Formula, Space group, System, Functional, Remark, Average nearest-neighbour interatomic distance [angstrom], Minimum first-shell distance around Yb [angstrom], Largest Yb–ligand distance in the first coordination shell [angstrom]
tetragonal Mn₂YbGe₂, I4/mmm, "+1.6% biaxial strain in the (001) plane, other dimensions held", r2SCAN meta-GGA, not the ground state, 2.689, 3.243, 3.438